Calculated properties

compound & space group & system & functional & remark & surface energy [J/m²] \\
\hline
MgYPt$_4$Al$_2$ & R-3m & (11-20) facet, 6.4 Å thick film & r2SCAN+D3(BJ)-ATM & doubtful: it includes the strain energy of another functional's geometry & 1.7 \\
BaCu2P2 & P4/nmm & (100) surface, 4.2 Å film & DFT (PBEsol) & - & 0.7 \\